First-principles data

Calculations on diffusion of interstitial Pd in Ti (P6<sub>3</sub>/mmc) with r2SCAN meta-GGA yield a Pd magnetic moment at the saddle point of 0 Bohr magnetons, a relaxation volume at the saddle point of 19.5 Å^3 and a closest Pd-Ti contact in the saddle-point configuration of 2.36 Å.